DFT results

Task: estimate the HSE06 + Boltzmann transport with a constant mean free path result for LiGe in I4₁/amd (r2SCAN structure) (remark: not checked against measurements).
Answer: transverse orbital magnetoresistance Δρ/ρ at Bλ = 100 T nm (averaged over three axes) 3.4 %, transverse orbital magnetoresistance Δρ/ρ at Bλ = 1000 T nm (averaged over three axes) 76 %, longitudinal orbital magnetoresistance Δρ/ρ at Bℓ = 100 T nm, averaged over three axes 1.8 % and longitudinal orbital magnetoresistance Δρ/ρ at Bℓ = 1000 T nm, averaged over three axes 31 %

Task: estimate the transition-state theory on r²SCAN+rVV10 result for the reaction HfCp(NMe2)3 → Hf(C5H5)(NMe2)2* + NMe2* (HfCp(NMe2)3 = (cyclopentadienyl)tris(dimethylamido)hafnium) at a full inhibitor layer of butyl(dimethylamino)dimethylsilane (bound by SiMe2(nBu)(NMe2) → SiC8H20N* + ½ H2; 1.3 per nm²) on bare Cu(111) slab (1.48 nm² cell, gas at 10 Pa) (remark: not checked against measurements; the inhibitors move aside, over an unknown barrier; the product can fall back, so it assumes a further step that takes 1 s; with estimated vibrations).
Answer: log₁₀ of the net reaction rate per surface site (s⁻¹) at 150 °C, side reactions ignored -22.8, log₁₀ of the net reaction rate per surface site (s⁻¹) at 250 °C, side reactions ignored -21.7 and log₁₀ of the net reaction rate per surface site (s⁻¹) at 350 °C, side reactions ignored -21.0

Task: estimate the r²SCAN-D4//ωB97X-D3(BJ) result for Cl atom loss from gaseous PCl₂(NCO) to form PCl(NCO) (remark: not checked against measurements).
Answer: bond dissociation energy at 0 K 3.24 eV

Q: What does LAK on r²SCAN geometries give for an O atom (bonded to 2 In and 1 Zn; 3.41 Å from the defect) at an O vacancy holding one H (charge -1; as H on metal; the missing O was bonded to 1 In, 1 Ga and 1 Zn; nearest metals In at 1.5 Å, Ga at 1.7 Å, Zn at 1.9 Å, Zn at 3.4 Å and Zn at 3.4 Å) in a-InGaZnO₄ at a low density of 5.24 g/cm³ (remark: such values missed their lab check; a learned potential made the glass; metals trap two of the electrons, and in HSE06 such forms are almost never as stable as charge +1)?
A: The ¹⁷O C_Q is 4.48 MHz.

Q: What does harmonic transition-state theory on r²SCAN+rVV10//rev-vdW-DF2 give for the reaction of adsorbed cyclo[CCH(O)CH₂CH₂CCHCH₂CH₂] with adsorbed O to adsorbed cyclo[CCH(O)CH₂CH₂CCHCH₂CH] and OH on Ru(0001) (remark: the same calculation in rev-vdW-DF2 missed its lab check on barriers)?
A: The log10 k_fwd (s⁻¹ per site, unit coverages) at 200 °C is -0.7, the log10 k_fwd (s⁻¹ per site, unit coverages) at 300 °C is 1.7, the log10 k_fwd (s⁻¹ per site, unit coverages) at 400 °C is 3.5 and the log10(k_rev/s⁻¹) at 300 °C, per site at unit coverages is 5.4.

Task: estimate the CCSD(T)//ωB97X-D3(BJ) result for the gas-phase dissociative electron attachment e⁻ + AsH2(tBu) → AsH2⁻ + tBu (remark: not checked against measurements).
Answer: thermochemical threshold at 0 K 1.21 eV

Task: estimate the TASK on r²SCAN geometries result for 4H-SiC (P63mc) doped with 7.6×10²⁰ cm⁻³ B (1.56% of the Si sublattice) (periodic array of neutral dopants, site beside 4 C (hexagonal), at the undoped r2SCAN lattice, site symmetry 3m, no spin-orbit coupling) (remark: not checked against measurements; another form is close in energy, and other methods may prefer it).
Answer: ΔE_VBM (doped minus undoped, host cores aligned) 0.105 eV, valence-band-edge spectral weight after doping 94 %, B contribution to the valence band maximum 1.1 %, energy shift of the bottom of the conduction band on doping, with the cores of the host atoms lined up 0.064 eV, Bloch spectral weight of the CB edge 99 % and B-projected weight of the conduction-band edge 0.1 %

Q: What does r²SCAN+rVV10 give for polar o-HfO₂ with 6.25% of the cations replaced by Al and 1.56% of the O sites left vacant as compensation ((001) film at 0% biaxial strain, one quasi-random Hf30Al2O63 cell, uniform polarization reversal with the polar and spacer layers swapping roles)?
A: The mean anion displacement relative to the cations is 0.464 Å and the path-averaged effective charge of an anion is -1.95 e.

Q: What does r²SCAN+rVV10 give for a Pca2_1 HfO₂ (111) slab in vacuum (8 cation layers) (polar axis c, in-plane lattice relaxed, with areas as cut, bare) (remark: not checked against measurements)?
A: The polar displacement in the middle of the film as a fraction of the bulk value, along the bulk displacement direction is 76 %, the size of the in-plane polar shift between the cation and anion sublattices in the middle of the film is 0.221 Å and the polar displacement of cations relative to anions at the film center, toward the positive surface is 0.064 Å.

Q: What does scalar-relativistic MP2 give for the Cd–W pair (neutral atoms, isolated) (lowest electronic state found, relative to the separate atoms) (remark: not checked against measurements; lacks spin-orbit coupling, which matters here)?
A: The interaction energy ΔE_int at 1.1 Å is 166.8 eV, the interaction energy ΔE_int at 1.2 Å is 108.3 eV, the interaction energy ΔE_int at 1.3 Å is 71.39 eV, the interaction energy ΔE_int at 1.4 Å is 47.65 eV, the interaction energy ΔE_int at 1.5 Å is 32.31 eV and the interaction energy ΔE_int at 1.6 Å is 22.03 eV.

Q: What does r²SCAN give for an α-In₂Se₃-type Ga₂S₃ monolayer (at -1% biaxial strain, uniform polarization reversal at fixed lattice) (remark: not checked against measurements)?
A: The switching barrier is 95.19 meV per 5-atom cell.

Q: What does RPBE give for F2 adsorbed on Mo(110), with half a layer of O in threefold hollows (2×1) (coverage 0.89 per nm², reacted: split into 2 × F (on Mo), 1 F-F bond opened) (remark: not checked against measurements)?
A: The reactive adsorption energy from the gas (negative if exothermic) is -6.87 eV.

Q: What does ωB97M-V//ωB97X-D3(BJ) give for an intermediate along the protonolysis pathway MoO₂Br₂(g) + N₂H₄(g) → MoO₂(NH₂NH)Br(g) + HBr(g) (singlet, whose only reacting bonds are the old H-N and the new Mo-N) (remark: not checked against measurements)?
A: The enthalpy at 298 K with respect to the infinitely separated reactants is 3.9 kJ mol⁻¹.

Task: estimate the ωB97M-V/SMD//B3LYP-D4 result for the aqueous oxidation of the Si-Si bond of SiH2(OH)-SiH2OH (a cluster model of silicon) by peracetic acid (3 further explicit waters, etchant at 1 mol/L, multistep oxidation) (remark: this method missed its lab check).
Answer: E_el(reactant complex) − E_el(separated reactants) -41.9 kJ mol⁻¹, electronic energy of the first transition structure (Si–O formation accompanied by 2 H transfers) measured from the reactants at infinite separation 7.6 kJ mol⁻¹, electronic energy of the intermediate (IM, adduct) relative to the separated-reactant asymptote -3.7 kJ mol⁻¹, electronic energy of the second transition state relative to the separated reactants (Si-O forms, Si-Si breaks and O-O breaks) 5.7 kJ/mol and E_elec(PC) rel. to isolated reactants -632.4 kJ mol⁻¹

Task: estimate the a collision-limit estimate on PBE0-D3(BJ) result for the gas-phase reaction Hf(hmds)(OMe)3 → Hf(OMe)3 + hmds (hmds: bis(trimethylsilyl)amido) (remark: not checked against measurements).
Answer: maximum possible log10 k∞ at 200 °C, k∞ in s⁻¹ -27.6, maximum possible log10 k∞ at 300 °C, k∞ in s⁻¹ -18.8 and maximum possible log10 k∞ at 400 °C, k∞ in s⁻¹ -12.7

Q: What does r²SCAN with half a core hole give for an O atom (neighbours Zn at 1.83 Å (which has 3 O), In at 2.09 Å (5 O), In at 2.11 Å (6 O); 2.98 Å from the defect) at an O vacancy (charge +2; the missing O was bonded to 2 In and 2 Zn; nearest metals Zn at 1.9 Å, In at 2.2 Å, In at 2.3 Å, Zn at 2.5 Å and In at 3.6 Å) in amorphous In-Ga-Zn oxide (In:Ga:Zn = 3:1:2) (remark: such values missed their lab check; a learned potential made the glass)?
A: The O K-edge XANES onset shift (same atom, with defect minus without) is 0.17 eV and the O K-edge XAS spectral centroid relative to that of the same atom in the absence of the defect is -0.05 eV.